First-principles data

triclinic CsLiZn2Br6 (#1) | r2SCAN+rVV10 | bulk modulus: 16 GPa
tetragonal EuRuSi (#129) | r²SCAN | bulk modulus: 67 GPa